Calculated properties

Crystal & Case & Functional & Remark & Result \\
\hline
gaseous CHF2CHF & name: 1,2,2-trifluoroethyl radical & binary-encounter-Bethe (BEB) theory on G0W0 levels//ωB97X-D3(BJ) & not checked against measurements & electron-impact total ionization cross section (TICS) at 10 eV 0.000216 Å²; electron-impact total ionization cross section (TICS) at 12 eV 0.0940 Å²; electron-impact total ionization cross section (TICS) at 15 eV 0.289 Å²; electron-impact total ionization cross section (TICS) at 20 eV 1.21 Å²; electron-impact total ionization cross section (TICS) at 30 eV 3.53 Å²; electron-impact total ionization cross section (TICS) at 50 eV 6.09 Å² \\
initially bare Rh(100), after adsorbing 7.0 S per nm² & reaction S(g) → S(surface), 1.15 nm² cell & rev-vdW-DF2//r2SCAN+rVV10 & r2SCAN+rVV10 missed its lab check; its electronic state is in doubt; r2SCAN+rVV10's magnetism here may be an artefact & mean energy change of the reaction on going from zero to this coverage -5.97 eV \\
clean a-Al$_2$O$_3$ slab & Ti atom (bonded to 4 Cl, and to 2 O of the surface) of intact adsorbed TiCl4, θ = 0.90 nm⁻² & r2SCAN on r2SCAN+rVV10 geometries & one small patch, and a learned potential made the glass; at best metastable, as a reacted form is lower & Ti Bader charge (ground state) 2.12 e \\
α-Ge & point defect $\mathrm{Hg_{Ge}}$, at the measured lattice, charge 0, spin 1, about C3v symmetry, nucleus: Ge with 3 Ge at 2.43 Å and 1 Hg at 2.50 Å, 2.5 Å from the atom with the most spin & r2SCAN on HSE06 geometries & the ground state is unsure; probably depends on the cell's size; sensitive to the k-mesh & integrated spin magnetization in the atom's Voronoi volume 0.004 electrons \\